DFT results

hybrid DFT (HSE06) run on InGaAlSb3 (space group Pm) finished: computed widest band gap in the vicinity of the Fermi level = 0.817 eV, computed gap between the highest occupied and lowest unoccupied levels = 0.817 eV
hybrid DFT (HSE06) run on InAl4AsSb4 (space group R3m, No. 160), Pb replacing In (PbIn), on 1 of 4 sublattice sites (remark: doubtful) finished: computed widest band gap in the vicinity of the Fermi level = 0.363 eV